Simulation summary

ordered Ba₁.₅Sr₀.₅Ti₂O₅ (space group I4/mmm) by r2SCAN meta-GGA → near-Fermi-level density of states (DOS, window half-width ≈ 0.4 eV) 0.313 states/eV per atom, spin polarisation near the Fermi level 23.25 %, VRH shear modulus G 79.68 GPa, Young's modulus (Voigt–Reuss–Hill average) 190.5 GPa, elastic constant C11 284.5 GPa, elastic constant C12 70.27 GPa
GaIn₆N₇ (space group R3) by HSE06 hybrid DFT → theoretical minimum direct band gap 0.741 eV
Al₂Rh₃Mo (space group P4/mmm), uniaxial strain ε = -1.5% along [001] by DFT (PBEsol) → cell volume per atom 13 A^3/atom
Ga₇P₂N₄Sb (space group R3m) by DFT-LDA → near-Fermi-level density of states (DOS, window half-width ≈ 0.4 eV) 0.123 states/eV per atom
MnBa₂TeO₆ (space group Fm-3m) by WC → theoretical energy band gap 0.0 eV
Ag₂BaSbSi (space group I4mm), in the unit cell of BaAg₂GeSi by DFT (PBEsol) → theoretical energy band gap 0.0 eV
AlGa₅P₂Sb₄ (space group C2) by DFT (PBEsol) → cell volume per atom 25 A^3/atom
TaNi₃CoGe (space group P3m1) by r2SCAN meta-GGA → near-Fermi-level density of states (DOS, window half-width ≈ 0.2 eV) 0.679 states/eV per atom
Au3In2 (space group P-3m1) by PET-OMat-S (machine-learned potential) → cell volume per atom 22 A^3/atom
Ta2Ru (space group P-3m1) by r2SCAN meta-GGA → theoretical energy band gap 0.0 eV
RuV₅ (space group P4/mmm) by r2SCAN meta-GGA → ΔHf -0.2 eV atom⁻¹
Ta3W2Ru3 (space group Imm2) by DFT (PBEsol) → near-Fermi-level density of states (DOS, window half-width ≈ 0.2 eV) 0.977 states/eV per atom
AgHf2N3 (space group P-3m1) by BEEF-vdW → min. optical phonon freq. at Γ (imag. as negative) -47.39 1/cm
Ti₂Tl₂O₇ (space group C2/m) by mBJ → hole conductivity effective mass (directional harmonic mean) 1.706 m_0
Cu₃Au₄Ru (space group Pmmm) by PBEsol+DMFT → largest screened d-shell local moment in the paramagnetic phase 0.393 μ_B, max. instantaneous d moment 1.583 μ_B, quasi-particle mass in units of the bare band mass 1.259
Sc₂S (space group P-3m1) by r2SCAN+rVV10 → near-Fermi-level density of states (DOS, window half-width ≈ 0.2 eV) 0.882 states/eV per atom